[LDA] Gd-doped, O-deficient tetragonal Hf0.5Zr0.5O2 (P42/nmc) with Gd on 6.25% of cation sites and compensating vacancies on 1.56% of O sites, epitaxial constraint: polar phase (001), biaxial strain -3%, orientation of lowest energy for this phase, 1 SQS, Hf15Zr15Gd2O63 (remark: not checked against measurements): shortest edge of the pseudocubic cell = 4.865 Å, middle edge of the pseudocubic cell = 5.056 Å, longest edge of the pseudocubic cell = 5.145 Å
[r²SCAN+rVV10] methylated amorphous SiO2 (a model of SiOCH), with 2.8 Si-CH3 and 1.4 OH per nm², carrying the product of O-H* + Ru(EtCp)(dmpd) → O-Ru(EtCp)* + Hdmpd, reaction Ru(EtCp)* + H2 → RuH* + EtCpH, A = 1.45 nm² per cell (remark: not checked against measurements; one patch of a glass that a learned potential made; the precursor's own reaction is doubtful; the slab may have a lower form): reaction energy (from the separated reactants to the separated products, with the surface annealed) = 2.91 eV
[PBE0-D3(BJ) on r²SCAN+rVV10 geometries] porous carbon-doped oxide (SiCOH) with a methyl-to-silicon ratio of 2:3 (Si27C18O45H54 supercell), reaction Si-O + HCl → Si-Cl + H-O of one molecule with one Si-O bond, one bond chosen as representative, 1.62 Å long, coordination 3 O + 1 C at the attacked Si and 2 Si at the leaving O, angle at that O 141° (remark: not checked against measurements; the glass is a bond-switching model): energy of the molecule beside the bond before it reacts (relative to the free gas and the empty glass) = -0.35 eV
[ωB97M(2) with measured sublimation enthalpies] reaction Ru(CH2CHCHCH2)(PhEt)(g) + 12 O2(g) → Ru(s) + 12 CO2(g) + 8 H2(g), PhEt: ethylbenzene (remark: the same calculation in ωB97M-V missed its lab check): reaction enthalpy at 298 K = -49.69 eV
[HSE06] 4H-SiC, Be_Si center, ground-state structure at each charge state q (remark: not checked against measurements): lowest principal value of the elastic dipole (positive if it expands the crystal) (charge -1, Fermi level at the valence band top) = -3.0 eV, middle principal value of the elastic dipole (positive if it expands the crystal) (charge -1, Fermi level at the valence band top) = -0.6 eV, highest principal value of the elastic dipole (positive if it expands the crystal) (charge -1, Fermi level at the valence band top) = 3.3 eV
[optB88-vdW//rev-vdW-DF2] loss of one H atom from adsorbed CH3NCH2 to the surface, forming CH3NCH* and H*, on Al-terminated Al3Ta(110) (remark: not checked against measurements): reaction energy (each species adsorbed separately) = 0.53 eV
[HSE06 on r²SCAN+rVV10 geometries] a bilayer of α-In2Se3 (fourfold side down) on α-In2Se3 (fourfold side up) in AcBbA BcCaB stacking, under a vertical pressure of 0.5 GPa, sites lettered from the bottom, anions in capitals (remark: not checked against measurements; a layer's own planes slip at some shifts, so it may keep its form only by symmetry): valence band maximum relative to the vacuum above (at 0.30 of the way from Γ to M) = -6.964 eV, share of the valence band maximum on layer 1 from the bottom = 46 %, share of the valence band maximum on layer 2 from the bottom = 55 %, conduction band minimum relative to the vacuum above (at Γ) = -5.681 eV, share of the conduction band minimum on layer 1 from the bottom = 48 %, share of the conduction band minimum on layer 2 from the bottom = 52 %
[r²SCAN] amorphous In-Ga-Zn-O (In:Ga:Zn = 4:2:3), O atom (bonded to 3 In and 1 Zn; 3.35 Å from the defect) at an O vacancy holding two H (charge +2; as one H on metal and a hydroxyl; the missing O was bonded to 3 In; nearest metals In at 2.1 Å, In at 2.5 Å, Zn at 2.8 Å, In at 2.9 Å and Zn at 3.4 Å) (remark: such values missed their lab check; a learned potential made the glass): quadrupole coupling C_Q of ¹⁷O = 3.11 MHz, field-gradient asymmetry η = 0.48
[optB88-vdW//rev-vdW-DF2] MoCl5(g) + 5/2 Al(CH3)3(g) = Mo(s) + 5/2 Al(CH3)2Cl(g) + 5/2 CH3Cl(g) (remark: this method missed its lab check, putting depositions too far uphill): electronic reaction energy = -1.65 eV, reaction free energy with each gas at 1 bar (200 °C) = -2.41 eV, reaction free energy with each gas at 1 bar (300 °C) = -2.58 eV, reaction free energy with each gas at 1 bar (400 °C) = -2.73 eV
[r²SCAN-D4//ωB97X-D3(BJ)] the gas-phase dissociation MnOF2 → MnF2 + O (remark: not checked against measurements; the double hybrid and the other functionals disagree): bond dissociation energy at 0 K = 3.52 eV
[scalar-relativistic r²SCAN] single gas-phase pair of neutral V and Cd atoms, lowest state found, positive when the dipole vector (− to +) points toward Cd: dipole moment (2 Å apart) = -0.59 D, dipole moment (2.2 Å apart) = -0.75 D, dipole moment (2.4 Å apart) = -0.83 D, dipole moment (2.6 Å apart) = -0.86 D
[r²SCAN] 1T-HfTe2 [P-3m1, No. 164] (remark: without dispersion, so weakly bound layers or chains may lie too far apart; the lattice has imaginary phonons at 295 K in one or more functionals): lattice constant a = 4.009 Å, lattice constant c = 7.011 Å; vs experimental value: a = 3.951, c = 6.659 Å (CdI2 type)
[HSE06] alpha-GaN, Ru_Ga center (remark: less sure for a partly filled d or f shell; a lower state may be missing; the host's gap may be too narrow): transition level above valence band (+2/+1) = 0.49 eV, transition level below conduction band (+2/+1) = 2.72 eV, transition level above valence band (+1/0) = 2.46 eV, transition level below conduction band (+1/0) = 0.75 eV, transition level above valence band (0/-1) = 2.92 eV, transition level below conduction band (0/-1) = 0.30 eV
[r²SCAN + Boltzmann transport with a constant mean free path] tetragonal NbIr [P4/mmm, No. 123], DFT-r2SCAN optimised crystal structure (remark: this method missed its lab check; the lattice has imaginary phonons at 295 K in one or more functionals): ordinary weak-field Hall coefficient at 295 K (negative if electron-like) (field along a) = 0.907 ×10⁻¹⁰ m³/C, ordinary weak-field Hall coefficient at 295 K (negative if electron-like) (field along c) = 0.316 ×10⁻¹⁰ m³/C, ordinary weak-field Hall coefficient at 295 K (negative if electron-like) (averaged over directions) = 0.710 ×10⁻¹⁰ m³/C
[r²SCAN+rVV10] freestanding (110)-oriented tetragonal HfO2 (P42/nmc) thin film with a thickness of 6 cation layers, indices referred to a 3.6 × 3.6 × 5.2 Å cell, 1 × (2 N substituting for 3 O) per 26 Å² surface cell on each side (remark: not checked against measurements; it may have no barrier to the lower form; only metastable): surface stress along the cell's 5.04 Å edge (positive if tensile) = -0.55 N/m, surface stress perpendicular to the cell's 5.04 Å edge (positive if tensile) = 2.88 N/m, magnitude of the shear surface stress along the cell's 5.04 Å edge = 0.04 N/m
[ωB97M(2)//PBE0-D3(BJ)] gas-phase reaction Mo(NtBu)2Et2 → Mo(NtBu)2HEt + C2H4 (remark: not checked against measurements): reaction enthalpy at 298 K = 107.0 kJ/mol